DFT results

We ran PBE0-D3(BJ)//ωB97X-D3(BJ) on gaseous NbS (name: niobium monosulfide) (remark: not checked against measurements) and found that its vertical ionization energy is 7.38 eV, its adiabatic ionization energy is 7.37 eV and its vertical electron affinity is 1.02 eV. We ran PBE0-D3(BJ)//ωB97X-D3(BJ) on gaseous GaCl2(NEtMe) (name: dichloro(ethylmethylamido)gallium) and found that its vertical ionization energy is 8.55 eV. When gaseous BMe2(NMe2) (name: (dimethylamino)dimethylborane) is calculated with PBE0-D3(BJ)//ωB97X-D3(BJ), the vertical ionization energy is 8.82 eV. When gaseous BCl(NEt2) (name: chloro(diethylamido)boron) is calculated with CCSD(T)//ωB97X-D3(BJ) (remark: not checked against measurements), the vertical ionization energy is 7.70 eV, the adiabatic ionization energy is 6.15 eV, the vertical electron affinity is 0.18 eV, the adiabatic electron affinity is 0.65 eV and the anion vertical detachment energy is 1.19 eV. When gaseous W(CO)(NH3) (name: ammine(carbonyl)tungsten) is calculated with ωB97M-V//ωB97X-D3(BJ) (remark: not checked against measurements), the vertical ionization energy is 5.90 eV and the adiabatic ionization energy is 5.86 eV. When gaseous AlH3(PH3) (name: trihydrido(phosphine)aluminium) is calculated with PBE0-D3(BJ)//ωB97X-D3(BJ) (remark: not checked against measurements), the vertical ionization energy is 10.03 eV, the adiabatic ionization energy is 8.88 eV, the adiabatic electron affinity (the anion is in loosely held pieces) is 0.21 eV and the anion vertical detachment energy (the anion is in loosely held pieces) is 2.77 eV. We ran r2SCAN-D4//ωB97X-D3(BJ) on gaseous BuPO3H2 (name: butylphosphonic acid) (remark: this method's mean absolute error is over its lab check's limit) and found that its vertical ionization energy is 10.00 eV. We ran B2GP-PLYP-D3(BJ)//ωB97X-D3(BJ) on gaseous V(OiPr) (name: isopropoxovanadium) (remark: not checked against measurements) and found that its vertical ionization energy is 6.46 eV, its adiabatic ionization energy is 6.21 eV, its vertical electron affinity is 0.60 eV, its adiabatic electron affinity is 0.72 eV and its anion vertical detachment energy is 0.75 eV.